Simulation summary

transition-state theory on optB88-vdW//r²SCAN+rVV10 (no better than guessing on published processes) run on bare TiN(100) versus hydroxylated monoclinic ZrO2(-111), with 4.5 bridging OH per nm², initial uptake of tetrakis(dimethylamido)zirconium with no inhibitor, 10 Pa precursor partial pressure (remark: r2SCAN+rVV10 missed its lab check on sticking probabilities; first steps on ideal surfaces, not a film's selectivity; this approach missed its lab check on selectivity; uptake on TiN(100) may be too high; uptake on ZrO2 may be too high) finished: log10 of the uptake rate on TiN(100) over that on ZrO2 (150 °C) = 0.0, log10 of the uptake rate on TiN(100) over that on ZrO2 (250 °C) = 0.0, log10 of the uptake rate on TiN(100) over that on ZrO2 (350 °C) = 0.0